First-principles data

decomposition of adsorbed MoO(OH)I2 to adsorbed MoOI2 and adsorbed OH on the Mo(321) surface by optB88-vdW//rev-vdW-DF2 (remark: this method puts whole depositions too far uphill; a bond is so stretched that an adsorbate may be little more than its pieces) -> energy change of the surface reaction, each species adsorbed on its own -0.61 eV
bare Cu(111), reaction [C2H5S]* + Ru(EtCp)2 → EtCp* + [C2H5S]Ru(EtCp) (Ru(EtCp)2 = bis(ethylcyclopentadienyl)ruthenium) at a full inhibitor layer of ethanethiol (bound by EtSH → C2H5S* + ½ H2; 6.1 per nm²), 1.48 nm² cell by optB88-vdW//r2SCAN+rVV10 (remark: not checked against measurements; a surface atom is drawn up, over an unknown barrier) -> reaction energy from the separated reactants to the separated products 3.70 eV
a-SiO2 (4.1 Si-CH3/nm²), etch step (*O)2Si(CH3)2 + HF(g) + H2O(g) → (*O)2SiF(CH3) + CH4(g) + H2O(g) (HF replacing CH3, with H2O as the proton's relay), at the Si that starts bonded to O at 1.64, O at 1.65, C at 1.84 and C at 1.85 Å, whose 1.85 Å bond breaks, 1.45 nm² cell by r2SCAN+rVV10 (remark: not checked against measurements; may include the release of crowding strain; one patch of a glass that a learned potential made; one site of one small amorphous model) -> reaction energy from separated reactants to separated products -1.66 eV, reaction energy before product desorption (relative to isolated reactants) -2.14 eV
loss of SiH3 from adsorbed cyclo[C(CH2CH3)(SiH3)CHCHCHCH] to give EtCp(ads) and SiH3(ads) on CsCl-type RuSi(110) with a terminating layer of Ru and Si by optB88-vdW//rev-vdW-DF2 (remark: not checked against measurements) -> energy change of the surface reaction, each species adsorbed on its own -0.09 eV
clean (0001) surface of ruthenium, reaction MoO2Br2 → MoOBr2* + O*, 1.01 nm² cell by rev-vdW-DF2//r2SCAN+rVV10 (remark: not checked against measurements; a structure isn't fully relaxed; other bonds change too) -> energy of the adsorbed products relative to the separated reactants, with surface annealing -3.39 eV
reaction Ni(EtCp)2* + H* → Ni(EtCp)* + EtCpH* on Ni-terminated δ-Ni2Si(100) (axes b < a < c), EtCpH: 1-ethylcyclopentadiene by r2SCAN+rVV10//rev-vdW-DF2 (remark: this method puts whole depositions too far uphill) -> energy change of the surface reaction, each species adsorbed on its own -2.98 eV
the reaction TiCl4* + H* → TiCl3* + HCl* on Si-terminated C49-TiSi2(021) (axes a < c < b) by rev-vdW-DF2 (remark: this method puts whole depositions too far uphill; the surface itself rearranges) -> energy change of the surface reaction, each species adsorbed on its own 0.27 eV
O-covered TiN(111) (1 ML O in the sites the next N layer would occupy), 1/3 of the O carrying H, reaction O-H* + MoO2Cl2 → O-MoO2Cl* + HCl at a full inhibitor layer of trimethoxy(propyl)silane (bound by Si(nPr)(OMe)3 + H* → SiC5H13O2* + CH4O; 1.8 per nm²), less one molecule per cell,, 1.62 nm² cell by r2SCAN+rVV10 (remark: not checked against measurements) -> reaction energy from the separated reactants to the separated products -0.28 eV
the reaction SiBrCH3* → SiCH3* + Br* on Si-terminated TiSi(210) (axes b < c < a) by r2SCAN+rVV10//rev-vdW-DF2 (remark: not checked against measurements) -> energy change of the surface reaction, each species adsorbed on its own 0.19 eV
elementary step CH2CH* → CH2C* + H* at the Al/Rh-terminated (110) surface of RhAl by optB88-vdW//rev-vdW-DF2 (remark: not checked against measurements) -> energy change of the surface reaction, each species adsorbed on its own 0.12 eV
the reaction Ir(CH2CHCH2)* + O* → Ir(CH2CHCH)* + OH* on Ir(111) by rev-vdW-DF2 (remark: this method puts whole depositions too far uphill) -> energy change of the surface reaction, each species adsorbed on its own 0.53 eV
surface reaction SiO(ads) → O(ads) + Si(ads) on Rh(111) by optB88-vdW//rev-vdW-DF2 (remark: not checked against measurements) -> energy change of the surface reaction, each species adsorbed on its own 0.37 eV
a-Al2O3 with a surface OH coverage of 7.2 per nm², reaction O-H* + HfCpCl3 → O-Hf(C5H5)Cl2* + HCl (HfCpCl3 = trichloro(cyclopentadienyl)hafnium), 1.11 nm² cell by r2SCAN+rVV10 (remark: not checked against measurements; one patch of a glass that a learned potential made; other bonds change too; the slab has a lower form) -> reaction energy with the products still adsorbed, referenced to the separated reactants -1.19 eV, reaction energy from the separated reactants to the separated products -0.65 eV, reaction energy for desorption of the gaseous product 0.54 eV
cleavage of fluorine from surface-bound SiCl3F, with SiCl3 and F both staying adsorbed, on TaSi2(10-12) terminated by silicon by optB88-vdW//rev-vdW-DF2 (remark: not checked against measurements) -> energy change of the surface reaction, each species adsorbed on its own -0.41 eV
amorphous HfO2 with 6.7 F per nm², ligand transfer F* + Ga(NMe2)3 → NMe2* + GaF(NMe2)2, which hands NMe2 to a top Hf atom (originally bonded to 5 F and 1 O), 1.19 nm² cell by rev-vdW-DF2//r2SCAN+rVV10 (remark: not checked against measurements; one patch of a glass that a learned potential made; the product has a lower form; the surface is metastable, as it has a lower form) -> reaction energy from the separated reactants to the separated products 0.35 eV, desorption energy of the gaseous reaction product 1.08 eV
clean Si(001)-(2×1) apart from the reaction site, reaction CH(CH3)2* → H* + C3H6(g) (β-hydride elimination; the group's β H atom goes to a surface Si atom that is two bonds from its site) at the two atoms of one dimer (Si-CH(CH3)2 and Si-H), 2.36 nm² cell by RPBE//r2SCAN+rVV10 (remark: not checked against measurements; a state with two lone dangling bonds may have a lower, spin-polarized form) -> net reaction energy to the desorbed, separated products 1.23 eV, energy change of reaction up to the adsorbed products 1.08 eV, energy cost of desorbing the gaseous product from the surface 0.14 eV